Sc₃InS₆ (I4₁/amd) (shells: S 3p) was studied in PBEsol-1/2 on S 3p, where its PBEsol-1/2 band gap with the correction on S 3p equals 1.90 eV.